Simulation summary

| Crystal | Space group | Case | Method | Remark | Result |
|---|---|---|---|---|---|
| indium zinc oxide (amorphous, 2 In per 1 Zn) | - | In atom (bonded to 6 O at 2.12 to 2.28 Å), defect-free quenched configuration #4 | LAK on r2SCAN geometries | such values missed their lab check, which had only other elements; a learned potential made the glass | quadrupole coupling constant C_Q of ¹¹⁵In 131 MHz |
| intermediate in the aqueous oxidation of the Ge-Ge bond of GeH(OH)2-GeH3 (a cluster model of germanium) by H2O2 with F⁻ | - | 3 further explicit waters, etchant at 1 mol/L, its parts already together, multistep oxidation; at this point: adduct | ωB97M-V/SMD//B3LYP-D4 | - | Wiberg bond order (WBO) of the germanium–germanium bond to the leaving group 0.92; q_IAO(central Ge) 1.02 e; net atomic charge of the leaving Ge from IAO population analysis 0.24 e |
| o-HfO₂ | Pca2₁, #29 | pair made of interstitial H and Ti replacing Hf, charge -2, spin 1/2, about C1 symmetry, nucleus: Ti with 7 O at 2.08 to 2.47 Å, part of the defect and with the most spin | DD-PBE0 on HSE06 geometries | transition-metal guests' couplings missed their lab check; much of the isotropic part may be the PAW potential's error; the electron may be partly the host's own; the orbital term is left out, and may be large | isotropic HFCC of titanium-47 44.8 MHz |
| F-Si(110) surface with each top Si atom singly terminated | - | etch step (*Si)(*SiF)SiF2 + F(g) → (*Si)SiF3 + *SiF• (F• breaking the Si-Si chain bond; once the site has reacted with 1 F2), simulation box with 1.25 nm² in-plane area | RPBE//r2SCAN+rVV10 | not checked against measurements | relative energy of the product (separated reactants = 0) -3.33 eV |
| interstitial oxygen in amorphous indium gallium oxide (In:Ga = 2:1) | - | mean value over the sites | HSE | a learned potential made the glass; not checked against measurements; it may sooner change its charge at most sites; a lower hop is often missed | lowest single-hop barrier (charge 0, the O-O bond passes to another pair of O) 1.39 eV |
| Sn-doped Σ19 (116)[11̄0] symmetric tilt grain boundary of bcc Mo | - | substitutional solute on the Mo site, 1.63 atoms nm⁻² | r2SCAN + Landauer transport | this method missed its lab check on pure metals' clean boundaries; may not be converged | solute contribution to the specific grain boundary resistance 0.034 fΩ m²; RA 0.885 fΩ m²; mean electron reflectance 52.2 %; conductance per area from the Landauer formula 0.5897 ×10¹⁵ S/m² |
| interstitial oxygen in amorphous gallium zinc oxide (Ga:Zn = 1:2) | - | mean value over the sites | HSE | a learned potential made the glass; not checked against measurements, and a related check on crystals missed; the RPA puts such levels lower in energy | transition level (0/2-) below Ec 1.35 eV |
| bare rutile TiO2(110) | - | N atom (in C2H6N; bonded to 2 C, and to Ti of the surface) of reacted Hf(NMe2)4 (split into C6H18HfN3 (on O and Ti) and C2H6N (on Ti)), coverage 0.87 per nm² | HSE06 ΔSCF on r2SCAN+rVV10 geometries | not checked against measurements; other products may be lower | N 1s binding energy minus that of N bonded to 2 C and one Hf in Hf(NMe2)4 gas 0.78 eV |
| amorphous Ga₂O₃ (a-Ga₂O₃) | - | O atom (bonded to 3 Ga; 3.05 Å from the defect) at an O vacancy (charge 0; the missing O was bonded to 2 Ga; nearest metals Ga at 1.4 Å, Ga at 1.6 Å, Ga at 2.7 Å, Ga at 3.6 Å and Ga at 3.6 Å) | r²SCAN | such values missed their lab check; a learned potential made the glass | C_Q(¹⁷O) 3.84 MHz; electric field gradient asymmetry parameter 0.51 |
| LiF(100) slab | - | ligand transfer F* + SOCl2 → Cl* + SOFCl, which hands Cl to a top Li atom (originally bonded to 5 F), periodic surface cell, 1.18 nm² in area | r2SCAN+rVV10 | - | ZPE correction to the activation energy from the adsorbed state 0.02 eV; ΔZPE of the transition state relative to the separated reactants 0.04 eV; zero-point energy contribution to the adsorption energy prior to reaction 0.02 eV; difference in zero-point vibrational energy between the separated products and the separated reactants 0.01 eV |
| α-cristobalite SiO₂(101) at a hydroxyl coverage of 4.9 nm⁻² (one OH per silanol Si) | - | reaction Ge-O-H* + TiCl4 → Ge-O-TiCl3* + HCl (next cycle's ligand exchange; following O-H* + GeCl4 → O-GeCl3* + HCl and then O-GeCl3* + H2O → O-GeCl2(OH)* + HCl and then O-GeCl2(OH)* + H2O → O-GeCl(OH)2* + HCl and then O-GeCl(OH)2* + H2O → O-Ge(OH)3* + HCl; the grafted Ge is bonded to one O of the surface), simulation box cross-sectional area: 1.63 nm2 | r2SCAN+rVV10 | charges from the smooth valence density | effective Bader charge at the TS geometry of the O atom taking part in the reaction -1.21 e; effective Bader charge at the TS geometry of the H atom taking part in the reaction 0.51 e; effective Bader charge at the TS geometry of the Ti atom taking part in the reaction 2.09 e; effective Bader charge at the TS geometry of the Cl atom taking part in the reaction -0.54 e |
| the gas-phase silylation ZrF4 + SiHCl3 → Zr(SiCl3)F3 + HF | - | - | ωB97M-V//ωB97X-D3(BJ) | not checked against measurements; DFT didn't confirm the whole path | H(TS) − ΣH(isolated starting reactants) at 298 K for step 1 of 2 on the singlet path 160.4 kJ mol⁻¹ |